Task: estimate the DD-RSH-CAM result for the point defect C_Al in ordered Ga0.25Al0.75P in #215 (an ordered alloy).
Answer: distance from the C atom to its nearest neighbour, P (charge +1) 1.97 Å, displacement of the C atom from the lattice site (charge +1) 0.02 Å, distance from the C atom to its nearest neighbour, P (charge 0) 1.88 Å, displacement of the C atom from the lattice site (charge 0) 0.48 Å, distance from the C atom to its nearest neighbour, P (charge -1) 1.83 Å and displacement of the C atom from the lattice site (charge -1) 0.83 Å

Task: estimate the rev-vdW-DF2 result for the band of the bend of OH bonded to Hf and two La (the 2nd highest in wavenumber of 3 such; one mode per cell) at the reacting site before the step O-H* + O-HfCl3* → (O)2HfCl2* + HCl (earlier: HfCl4 binds at O-H and loses Cl as HCl) on hydroxylated h-La2O3(0001) slab carrying 10.0 OH groups per nm² (1.2 nm² cell) (remark: not checked against measurements; one of several forms of this termination).
Answer: infrared intensity (per cell, field normal to the surface) 7.0 km/mol